r²SCAN predicts that Ba4 Ir1 O6 [R-3c] has a mean linear expansion coefficient α at 1000 K of 13.0 ppm/°C.
r²SCAN predicts that Sr3MgGeN4 [Pnna] has a mean linear expansion coefficient α at 1000 K of 12.1 ppm/°C.
r²SCAN predicts that rhombohedral gallium fluoride has a mean linear expansion coefficient α at 100 K of 8.5 ppm/°C, a mean linear expansion coefficient α at 200 K of 16.1 ppm/°C, a mean linear expansion coefficient α at 300 K of 19.1 ppm/°C, a mean linear expansion coefficient α at 400 K of 20.0 ppm/°C, a mean linear expansion coefficient α at 500 K of 21.0 ppm/°C and a mean linear expansion coefficient α at 700 K of 22.0 ppm/°C.
r²SCAN gives Ni1 Pt3 Si4 [P2_1/m] a mean linear expansion coefficient α at 100 K of 5.7 ppm/°C, a mean linear expansion coefficient α at 200 K of 8.5 ppm/°C, a mean linear expansion coefficient α at 300 K of 9.5 ppm/°C, a mean linear expansion coefficient α at 400 K of 9.9 ppm/°C, a mean linear expansion coefficient α at 500 K of 10.1 ppm/°C and a mean linear expansion coefficient α at 700 K of 10.3 ppm/°C.